Simulation summary

C2H10Co2F4N2O6P2 (C2/c) | r2SCAN+rVV10 | d_NN(N–H): 1.03 Å | d_NN(H–C): 1.09 Å | d_NN(P–O): 1.51 Å | d_NN(P–F): 1.58 Å | d_NN(H–F): 1.68 Å | d_NN(Co–F): 2.02 Å
TlMn3Se5 (No. 12) | r²SCAN | d_NN(Mn–Se): 2.50 Å | d_NN(Tl–Se): 3.33 Å
C17H14BrNO4 (No. 2) | r2SCAN+rVV10 | d_NN(C–Br): 1.91 Å
Sc5Zn (No. 12) | r²SCAN | d_NN(Sc–Zn): 2.81 Å | shortest Sc–Sc bond length: 3.06 Å
K4ThPu3S8 (R-3m) | r2SCAN+rVV10 | d_NN(Th–S): 2.80 Å | d_NN(Pu–S): 2.83 Å | d_NN(K–S): 3.19 Å
Y3Co7Zn2 (R-3m) | r²SCAN | shortest Co–Co bond length: 2.49 Å | d_NN(Co–Zn): 2.52 Å | d_NN(Y–Co): 2.89 Å | d_NN(Y–Zn): 2.90 Å
Cs2TlCuBr4 (No. 63) | r2SCAN+rVV10 | d_NN(Cu–Br): 2.45 Å | d_NN(Tl–Cu): 3.16 Å | d_NN(Cs–Br): 3.42 Å
KGdHgSe3 (No. 63) | r2SCAN+rVV10 | d_NN(Hg–Se): 2.59 Å | d_NN(Gd–Se): 2.92 Å | d_NN(K–Se): 3.31 Å